First-principles data

## PF3 on Al/Rh-terminated RhAl(110) with 11.9 preadsorbed Al atoms/nm², 1.01 nm² surface supercell
rev-vdW-DF2 results
minimum adsorbate–surface P–Al distance: 2.40 Å
length of the longest F-P bond within the adsorbed species: 1.59 Å